DFT results

Boron on a lattice site in cubic diamond (C) (uncharged, spin moment 1 μB per defect, 1e20 defects per cm³) was studied in r2SCAN + T-matrix and Boltzmann transport (remark: this method missed its lab check; leaves out scattering by the defect's spin or reorientation; the change in the bonds probably reaches beyond the atoms calculated; rough, as its electronic state depends on the k-points; the force constants are rough; sensitive to a small gap between the defect's levels), where its lattice thermal conductivity at 200 K equals 2450 W/(m K), its lattice thermal conductivity at 400 K equals 968 W/(m K) and its lattice thermal conductivity at 600 K equals 691 W/(m K).
Within PBEsol (partly with r2SCAN force constants) + T-matrix and Boltzmann transport, gallium replacing carbon in 3C-SiC (F-43m, no. 216) (defect charge +2, spin moment 3 μB, concentration 1·10²⁰ cm⁻³, neglecting scattering by free electrons and holes) (remark: the same calculation in r2SCAN missed its lab check on dopants that give free carriers; the defect's scattering is probably a little low; leaves out scattering by the defect's spin or reorientation; may not be converged in the phonon mesh; from a small supercell, whose images affect the defect strongly) is found to have a lattice thermal conductivity at 200 K of 261 W/(m K), a lattice thermal conductivity at 400 K of 151 W/(m K) and a lattice thermal conductivity at 600 K of 109 W/(m K).
Cobalt replacing aluminum in wurtzite AlN (P63mc, no. 186) (charge state -1, 3 unpaired electrons, free-carrier scattering neglected, defect concentration 1 × 10²⁰ cm⁻³, directionally averaged) was studied in r2SCAN + T-matrix and Boltzmann transport (remark: this method missed its lab check on dopants that give free carriers; the defect's scattering is probably a little low; leaves out scattering by the defect's spin or reorientation), where its lattice thermal conductivity at 200 K equals 261 W/(m K), its lattice thermal conductivity at 400 K equals 128 W/(m K) and its lattice thermal conductivity at 600 K equals 88.1 W/(m K).